Calculated properties

When the Mo_Y defect in CaC2-type YC2 (on 1 of 16 sublattice sites) is calculated with r2SCAN, the substitution energy is 4.1 eV.